Calculated properties

r2SCAN+rVV10 predicts that the band of the antisymmetric C-H stretch of CH3 bonded to Si (6 modes per cell) at the reacting site before the step O-SiMe3* + HfCl4 → O-HfCl3* + SiMe3Cl (earlier: SiMe3(NMe2) binds at O-H and loses NMe2 as HNMe2) on α-cristobalite SiO2(101) surface with 4.9 single silanol groups per nm² (1.6 nm² surface cell) (remark: not checked against measurements) has an infrared intensity per cell for polarization perpendicular to the surface of 17 km/mol.
rev-vdW-DF2 predicts that the band of the symmetric N-H stretch of NH2 bonded to two Mo (one mode per cell) at the reacting site after the step NH3 → NH2* + H* (NH3 dissociates at a bond to H) on clean Mo(110) surface (1.1 nm² surface cell) (remark: not checked against measurements; the product may have lower forms) has an infrared intensity per cell for polarization perpendicular to the surface of 0.8 km/mol.
r2SCAN+rVV10 predicts that the band of the torsion of OH bonded to Si (one mode per cell) at the reacting site after the step O-H* + Hf(NEtMe)4 → O-Hf(NEtMe)3* + HNEtMe on silicon (100)-(2×1) surface with one OH group and one hydrogen atom per dimer and the groups lined up on one side of the row (1.2 nm² surface cell) (remark: not checked against measurements; the product may have lower forms) has an infrared intensity per cell for polarization perpendicular to the surface of 0.3 km/mol.
r2SCAN+rVV10 gives the band of the O-H stretch of weakly hydrogen-bonded OH bonded to Ga (one mode per cell) at the reacting site before the step O-H* + O-ZnEt* → (O)2Zn* + C2H6 (earlier: ZnEt2 binds at O-H and loses Et as C2H6) on amorphous InGaZnO4 surface with 6.9 OH groups per nm² (1.2 nm² surface cell) (remark: not checked against measurements; one small patch, and a learned potential made the glass) an infrared intensity per cell for polarization perpendicular to the surface of 0.6 km/mol.
GGA-PBEsol gives the band of the bend of CH bonded to two C and Ru (mixed with the C-C stretch of CH bonded to two C and Ru; the highest in wavenumber of 7 such; 2 modes per cell) at the reacting site after the step RuCp2 → Ru(C5H5)* + C5H5* on Ru(0001), with a quarter layer of O in hcp hollows (2×2) (1.0 nm² cell) (remark: not checked against measurements; the product may have lower forms) an infrared intensity per cell for polarization perpendicular to the surface of 0.1 km/mol.
r2SCAN+rVV10 gives the band of the O-H stretch of hydrogen-bonded OH bonded to two Zr (4 modes per cell) on OH-terminated monoclinic ZrO2(001) (7.5 bridging OH nm⁻²) (1.1 nm² surface cell) (remark: not checked against measurements) an infrared intensity per cell for polarization perpendicular to the surface of 18 km/mol.
GGA-PBEsol gives the band of the rock of NH2 bonded to two Hf (one mode per cell) at the reacting site after the step N-H* + MoO2Cl2 → N-MoO2Cl* + HCl on aminated m-HfO2(001) carrying 3.8 μ2-NH2 and 3.8 μ2-OH per nm² (1.1 nm² surface cell) (remark: not checked against measurements; the product may have lower forms; rough, from few k-points) an in-plane IR intensity per cell (x + y) of 160 km/mol.
rev-vdW-DF2 gives the band of the bend of CH bonded to two C and Ru (mixed with the C-C stretch of CH bonded to two C and Ru; C-C stretch of CH2 bonded to two C; the highest in wavenumber of 6 such; one mode per cell) at the reacting site after the step Ru(EtCp)2 → C14H17Ru* + H* (Ru(EtCp)2 dissociates at a C-H bond of an ethyl's CH3) on Ir(111), with a quarter layer of O in fcc hollows (2×2) (1.0 nm² cell) (remark: not checked against measurements; the product may have lower forms) an infrared intensity per cell for polarization perpendicular to the surface of 0.4 km/mol.